Calculated properties

amorphous SiO2 with 4.1 OH per 100 Å² of surface, MoO2Cl2 adsorbed on a full inhibitor layer of butyl(dimethylamino)dimethylsilane (bound by SiMe2(nBu)(NMe2) + H* → SiC6H15* + C2H7N; 2.1 per nm²), less one molecule per cell,, 1.45 nm² cell, gas at 10 Pa; transition-state theory on r2SCAN+rVV10 (remark: not checked against measurements; one patch of a glass that a learned potential made; the slab has a lower form; with estimated vibrations); log10 of the equilibrium fractional coverage by the intact molecule at 400 °C, ignoring reactions -8.2